First-principles data

HBr adsorbed on an aluminum-terminated Al3Ta(110) slab precovered with 7.2 bromine atoms per nm², 1.4 nm² cell | rev-vdW-DF2 (remark: the surface itself rearranges; the layer has a lower arrangement that the search missed; may include a further rebuilding of the surface) | Br–H bond length in the adsorbate 1.45 Å